Formula & Symmetry & System & Method & Remark & Result \\
\hline
reaction of adsorbed N$_2$H$_4$ with adsorbed O to give adsorbed NH$_2$NH and adsorbed OH on Ru(10$\bar{1}$5) pre-covered with 8.9 O atoms per nm² & - & 1.35 nm² surface supercell & optB88-vdW//rev-vdW-DF2 & the same calculation in rev-vdW-DF2 missed its lab check on clean surfaces' barriers; the layer rearranges into a higher form than its reference, and a lower one may exist; the search may have missed a lower arrangement of the layer & E$_{TS}$ − E$_{IS}$, with the reactants adsorbed separately as the initial state 0.39 eV; reverse reaction barrier with respect to separately adsorbed products 0.39 eV; difference in gas-referenced transition-state energy between the covered and clean surfaces (covered − clean) 0.76 eV \\
corundum (Al$_2$O$_3$) & - & hafnium–vacancy defect pair (HfAl–VAl), charge -1, spin 1/2, about C1 symmetry, nucleus: Al with 6 O at 1.84 to 1.99 Å, 1.99 Å from the atom with the most spin & r2SCAN on HSE06 geometries & - & ²⁷Al C$_Q$ 4.26 MHz; ∫(ρ↑ − ρ↓) dV over the atom's Voronoi cell -0.006 electrons \\
RuSi & Pm-3m & under a constant hydrostatic tension of 2 GPa, in tension along [100], other stresses relaxed, stress and strain counted from the hydrostatic state & DFT (r2SCAN) & not checked against measurements; approximate; only a few wavevectors were tested & ideal strength (true stress, limited by phonon instability) 27.3 GPa; critical engineering tensile strain ε$_c$ for the first lattice instability 8.3 % \\
monoclinic ZrO2 & P21/c & Si on Zr's site next to Ta on Zr's site, charge 0, spin 1/2, about C1 symmetry, nucleus: O with 1 Si at 1.69 Å and 2 Zr at 2.13 to 2.18 Å, 1.69 Å from the atom with the most spin & DD-PBE0 on HSE06 geometries & this charge is never the stable one & isotropic ¹⁷O HFCC -35.3 MHz; ¹⁷O dipolar hyperfine coupling T (A∥ = a$_{iso}$ + 2T) -8.53 MHz; quadrupolar coupling constant χ of oxygen-17 2.37 MHz; ∫(ρ↑ − ρ↓) dV over the atom's Voronoi cell 0.051 electrons \\